Simulation summary

Task: estimate the r²SCAN+rVV10 result for the (01-15) face of In3Se2 (space group R-3m, #166).
Answer: electron work function 4.20 eV